Simulation summary

Within ωB97M(2) with measured sublimation enthalpies, the reaction NiCp(NO)(g) + 11/2 O2(g) → Ni(s) + 5 CO2(g) + 3/2 H2(g) + NO(g) + H2O(g) (remark: the same calculation in ωB97M-V missed its lab check) is found to have a reaction enthalpy at 298 K of -22.63 eV.